Ca4Ta2O9 [P21/c]; HSE06 hybrid DFT; theoretical direct band gap 5.66 eV; theoretical band gap with SOC 5.60 eV; mass density 5.78 g cm⁻³; E_hull (compound itself excluded from the hull) -38 meV/atom
langasite-type Sr3Al3TaSi2O14; HSE06 hybrid DFT; theoretical direct band gap 6.47 eV; mass density 4.54 g cm⁻³; E_hull (compound itself excluded from the hull) -9 meV/atom
LaNb7O19 [P321]; HSE06 hybrid DFT; theoretical direct band gap 3.82 eV
chalcostibite copper antimony disulphide; HSE06 hybrid DFT; theoretical direct band gap 1.68 eV; theoretical band gap with SOC 1.61 eV [measured: smallest direct gap = 1.6 eV (300 K, optical absorption), optical gap = 1.5 eV (surface oxidised to antimony oxide, optical measurements)]